compound & system & functional & WF [eV] \\
\hline
CaGa$_2$ & (10$\bar{1}$0) slab, about 8 Å thick, with Sn for the outermost Ga & r²SCAN & 4.68 \\